Computed values

I⁻ production by DEA to gas-phase LaI2 with LaI as the neutral fragment / CCSD(T)//ωB97X-D3(BJ) (remark: not checked against measurements; a ground state's spin is unsure) / thermochemical threshold energy at 0 K: 0.74 eV
fragmentation of gaseous Pd(OAc)2 into Pd(OAc) and OAc⁻ upon electron capture / PBE0-D3(BJ)//ωB97X-D3(BJ) (remark: not checked against measurements) / thermochemical threshold energy at 0 K: 0.31 eV
gas-phase dissociative electron attachment e⁻ + CH2FCH=CH2 → CH2FCCH2⁻ (as loosely held pieces) + H, parent molecule: 3-fluoropropene / r2SCAN-D4//ωB97X-D3(BJ) (remark: not checked against measurements) / thermochemical threshold energy at 0 K: 2.34 eV
gas-phase dissociative ionization e⁻ + BMe(PH3) → B(PH3)⁺ + CH3 + 2 e⁻ / B2GP-PLYP-D3(BJ)//ωB97X-D3(BJ) (remark: not checked against measurements; a ground state's spin is unsure) / thermochemical threshold energy at 0 K: 10.46 eV
gas-phase dissociative electron attachment e⁻ + Si(CH2SiMe3)Cl3 → Si(CH2SiMe3)Cl2 + Cl⁻ / B2GP-PLYP-D3(BJ)//ωB97X-D3(BJ) (remark: not checked against measurements) / thermochemical threshold energy at 0 K: 1.20 eV
fragmentation of gaseous Al(NCO)2 into Al(NCO) and NCO⁻ upon electron capture / B2GP-PLYP-D3(BJ)//ωB97X-D3(BJ) (remark: not checked against measurements) / thermochemical threshold energy at 0 K: -0.23 eV
gas-phase dissociative electron attachment e⁻ + InMe2(CF3) → InMe(CF3) + CH3⁻ / PBE0-D3(BJ)//ωB97X-D3(BJ) (remark: not checked against measurements) / thermochemical threshold energy at 0 K: 2.68 eV
the gas-phase dissociative electron attachment e⁻ + SiH(NHtBu)2 → SiH(NHtBu)⁻ + NHtBu / r2SCAN-D4//ωB97X-D3(BJ) (remark: not checked against measurements) / thermochemical threshold energy at 0 K: 2.33 eV
gas-phase reaction e + La(CF3)2 → CF3⁺ + La(CF3) + 2e / ωB97M-V//ωB97X-D3(BJ) (remark: not checked against measurements; spin-contaminated; the neutral has a lower form) / thermochemical threshold energy at 0 K: 12.40 eV
gas-phase dissociative ionization e⁻ + SiMe2Cl → SiMe2⁺ + Cl + 2 e⁻ / PBE0-D3(BJ)//ωB97X-D3(BJ) (remark: not checked against measurements) / thermochemical threshold energy at 0 K: 11.54 eV
the gas-phase dissociative electron attachment e⁻ + Br2 → Br⁻ + Br, parent molecule: bromine / r2SCAN-D4//ωB97X-D3(BJ) (remark: not checked against measurements) / thermochemical threshold energy at 0 K: -1.34 eV
gas-phase dissociative electron attachment e⁻ + AlH2(vinyl) → AlH(vinyl)⁻ + H / ωB97M-V//ωB97X-D3(BJ) (remark: not checked against measurements) / thermochemical threshold energy at 0 K: 2.56 eV
gas-phase dissociative electron attachment e⁻ + TaCl5(NMe3) → TaCl4(NMe3) + Cl⁻ / r2SCAN-D4//ωB97X-D3(BJ) (remark: not checked against measurements) / thermochemical threshold energy at 0 K: 0.11 eV
gas-phase dissociative ionization e⁻ + AlCl3(SMe2) → AlCl2(SMe2) + Cl⁺ + 2 e⁻ / CCSD(T)//ωB97X-D3(BJ) (remark: not checked against measurements) / thermochemical threshold energy at 0 K: 18.17 eV
gas-phase ion-pair formation e⁻ + Ti(iPr)(OMe)3 → Ti(OMe)3⁺ + iPr⁻ + e⁻ / r2SCAN-D4//ωB97X-D3(BJ) (remark: not checked against measurements) / thermochemical threshold energy at 0 K: 8.92 eV
gas-phase dissociative ionization e⁻ + AsHMe → AsH⁺ + CH3 + 2 e⁻ / B2GP-PLYP-D3(BJ)//ωB97X-D3(BJ) (remark: not checked against measurements) / thermochemical threshold energy at 0 K: 11.92 eV
the gas-phase dissociative electron attachment e⁻ + pyrazine → C4H3N2 (SMILES [c]1cnccn1) + H⁻ / PBE0-D3(BJ)//ωB97X-D3(BJ) (remark: not checked against measurements) / thermochemical threshold energy at 0 K: 3.86 eV
gas-phase dissociative ionization e⁻ + AuMe2 → AuMe + CH3⁺ + 2 e⁻ / ωB97M-V//ωB97X-D3(BJ) (remark: not checked against measurements) / thermochemical threshold energy at 0 K: 10.82 eV
the gas-phase dissociative electron attachment e⁻ + phenol → OPh + H⁻ / CCSD(T)//ωB97X-D3(BJ) (remark: not checked against measurements) / thermochemical threshold energy at 0 K: 3.01 eV
the gas-phase ion-pair formation e⁻ + Ir(acac)(C2H4) → Ir(acac)⁻ + C2H4⁺ + e⁻, acac: acetylacetonato / r2SCAN-D4//ωB97X-D3(BJ) (remark: not checked against measurements; a ground state's spin is unsure) / thermochemical threshold energy at 0 K: 12.03 eV
gas-phase dissociative electron attachment e⁻ + Ta(O)H(OiPr)2 → TaH(OiPr)2 + O⁻ / B2GP-PLYP-D3(BJ)//ωB97X-D3(BJ) (remark: not checked against measurements; a ground state's spin is unsure) / thermochemical threshold energy at 0 K: 7.24 eV
the gas-phase dissociative ionization e⁻ + toluene → CH2Ph⁺ + H + 2 e⁻ / PBE0-D3(BJ)//ωB97X-D3(BJ) / thermochemical threshold energy at 0 K: 10.94 eV
the gas-phase dissociative ionization e⁻ + W(CO)4(N2) → W(CO)4 + N2⁺ + 2 e⁻ / ωB97M-V//ωB97X-D3(BJ) (remark: not checked against measurements) / thermochemical threshold energy at 0 K: 16.91 eV
Cl⁻ production by DEA to gas-phase SiCl2(CO) with SiCl(CO) as the neutral fragment / r2SCAN-D4//ωB97X-D3(BJ) (remark: not checked against measurements) / thermochemical threshold energy at 0 K: -0.13 eV